DFT results

According to PBE, ordered Mg<sub>0.5</sub>Cd<sub>0.25</sub>Zn<sub>0.25</sub>O [P4/mmm] (P4mm ordering, 57% unlike pairs) has an energy relative to the P4mm order with 29% unlike pairs of 2.910 meV/atom. At the MACE-MPA-0 (machine-learned potential) level, CsSe<sub>2</sub>O<sub>6</sub> [Fd-3m] shows a lowest optical phonon at the zone centre (negative if imaginary) of -216.5 cm⁻¹. At the HSE06@PBE level, ilmenite-type LiTaO<sub>3</sub> ([11-20]–[0001] shear strain: +5.4%) shows a calculated band gap of 6.24 eV. In the lab, unstrained LiTaO3 (R3c) shows a band gap of 4.8 eV. According to PBE+D3(BJ), CuScCl<sub>4</sub> [P2/m] (remark: doubtful) has a mean electron effective mass of 1.76 m_e. According to PBE, SnZnO<sub>2</sub> [P-4m2] has a volume of 15.9 Å³/atom. At the r²SCAN level, a sheet of NbS2 (on the lattice of NbSe2) (remark: without LO-TO splitting) shows a highest zone-center phonon frequency of 374 cm-1. At the PBE level, Co<sub>2</sub>NCl [P-4m2] shows a formation energy of 0.11 eV/atom. According to PBE0@PBE, Hf<sub>3</sub>GeO<sub>8</sub> [P2/m] (at 3 GPa) has a calculated band gap of 5.01 eV. At the AM05 level, ordered Mg<sub>0.25</sub>Hg<sub>0.75</sub>O [Pm] (remark: doubtful: it includes the strain energy of another functional's geometry) shows a formation energy of -0.74 eV/atom. At the r²SCAN level, antifluorite Li<sub>2</sub>O ((111) biaxial strain, ε = +2%) shows an energy relative to the unstrained cell of 1.794 meV/atom and a mean in-plane stress, positive in tension of 3.193 GPa. According to SCAN, TiHf<sub>2</sub>NbO<sub>8</sub> [Pmmm] ((100) biaxial strain, ε = +2.4%) (remark: doubtful: the run may have ended in a false, metastable or unconverged electronic or spin state) has a spin polarisation near the Fermi level of 30.61 % and a largest spin moment on one atom of 0.375 μB. At the PBE+D3(BJ) level, ordered AgInSe<sub>0.5</sub>Te<sub>1.5</sub> [Pm] (Pm ordering, 58% unlike pairs) (remark: doubtful: it includes the strain energy of another functional's geometry) shows a formation energy of -0.19 eV/atom. At the PET-OMat-S (machine-learned potential) level, Ta3NbCo8 [P3m1] shows a shear modulus (Hill average) of 98.45 GPa, a Young's modulus (Hill average) of 255.5 GPa, an elastic constant C11 of 372.6 GPa, an elastic constant C12 of 138.9 GPa, an elastic constant C13 of 129.4 GPa and an elastic constant C33 of 352.6 GPa. At the PBE+U level, BaCr2Fe2O7 [R32] shows a volume of 19.9 Å³/atom. At the PBEsol level, MgCo<sub>6</sub>Ge<sub>6</sub> [P6/mmm] ((10-10) plane strained biaxially by +1%, remaining dimensions unchanged) shows a mean distance to the nearest neighbour of 2.436 Å, a shortest distance from Ge to its first shell of neighbours of 2.403 Å and a longest distance from Ge to its first shell of neighbours of 2.609 Å. According to PBEsol, D022 NbAl3 [I4/mmm] (+1.5% shear strain between [110] and [001]) has a density of states within about 0.2 eV of the Fermi level of 0.133 states/eV per atom, an energy relative to the unstrained cell of 1.201 meV/atom and a shear stress of 1.641 GPa. According to PBE, Ta<sub>3</sub>SnS<sub>6</sub> [P6<sub>3</sub>/mcm] ((0001) biaxial strain, ε = -1%) has a volume of 21.1 Å³/atom. According to r²SCAN, ordered MoSi<sub>0.5</sub>Ge<sub>1.5</sub> [Pm] ((001) biaxial strain, ε = +2%) has a volume of 15.8 Å³/atom. According to PBEsol, RbYCdN<sub>2</sub> [Ima2] has an energy relative to the P-4m2 order of 108.8 meV/atom. At the r²SCAN+D3(BJ) level, ordered MoS<sub>1.25</sub>Se<sub>0.75</sub> [P3m1] (remark: without LO-TO splitting) shows a highest zone-center phonon frequency of 466 cm-1. At the rev-vdW-DF2 level, WS<sub>2</sub> [Pa-3] (at 3 GPa) shows a density of states within about 0.4 eV of the Fermi level of 1.014 states/eV per atom and an enthalpy relative to the R3m structure of 644.0 meV/atom. At the PET-OMAD-S (machine-learned potential) level, AlTaO<sub>4</sub> [Cmmm] ([100]–[001] shear strain: +3.6%) (remark: without LO-TO splitting) shows a highest zone-center phonon frequency of 832 cm-1. At the MACE-MPA-0 (machine-learned potential) level, MgVPBr [Pmm2] shows a lowest optical phonon at the zone centre (negative if imaginary) of -75.44 cm⁻¹. At the PBEsol level, ThTi<sub>2</sub>O<sub>6</sub> [C2/c] (under uniaxial strain of +1% in the [010] direction) shows a calculated band gap of 3.25 eV.